1. Mo3 Nb1 Ta2 in P4/mmm, #123: GGA-PBEsol resistivity ρ at 300 K 4.5 uOhm cm
2. Li4HfS4 in I-42m: HSE12s calculated band gap 4.18 eV
3. In2 La3 in Immm, #71: rev-vdW-DF2 average DOS within approximately ±0.4 eV of the Fermi level 1.055 states/eV per atom
4. Ti1 V10 Zr1 in C2/m, #12: GGA-PBEsol aggregate shear-wave velocity VS 1.914 km s⁻¹, ΘD (elastic) 269.1 K
5. Ga1 Na1 S1 Se2 in Cm, #8: r2SCAN meta-GGA density 3.962 g cm⁻³, avg. NN distance rNN 2.472 Å, a-axis length 8.413 Å, lattice parameter b 8.233 Å, length of lattice vector c 3.843 Å, ∠(a, c) of the conventional cell 117.1 deg
6. Au2 In3 Sb1 in R3m, #160: HISS average DOS within approximately ±0.2 eV of the Fermi level 0.292 states/eV per atom
7. Au1 Rb1 S1 Se1 in Pmc21, #26: GGA-PBEsol average high-frequency dielectric constant 7.006, n∞ (orientational average) 2.647
8. Ba1 P1 Pd1 in P63/mmc, #194: r2SCAN meta-GGA volume per atom 24.4 Å³ per atom